Computed values

rearranged form of bare monoclinic HfO2(001), then modified (O replaced by S: 11.4 per nm²), recoil ejection of S from the surface, kick along the outward normal to the S atom, which has 6 S-Hf bonds to the surface and lies 1.84 Å below the highest atom, 1.06 nm² cell at 0 K, one trajectory after a recoil of 10.09 eV / r²SCAN molecular dynamics / ΔE_pot(t = 72.79 fs) 7.65 eV / ΔE_pot(t = 96.79 fs) 7.79 eV / ΔE_pot(t = 129.79 fs) 7.81 eV / ΔE_pot(t = 171.79 fs) 8.01 eV
Si(100)-(2×1), with one H on each dimer atom, after adding 2.5 HCl per nm², one impact of a neutral 25 eV Ar atom, normally incident, aimed 0.89 Å from H at depth 0.8 Å and 0.40 Å from Si at depth 2.1 Å, substrate temperature 0 K, depths relative to the highest substrate atom, negative above it / r²SCAN molecular dynamics (remark: one trajectory, not a mean) / ΔE_pot(t = 35.1 fs) 11.12 eV / ΔE_pot(t = 56.8 fs) 8.62 eV / ΔE_pot(t = 131.9 fs) 18.61 eV / ΔE_pot(t = 209.3 fs) 14.48 eV / ΔE_pot(t = 296.5 fs) 13.76 eV / ΔE_pot(t = 353.7 fs) 11.97 eV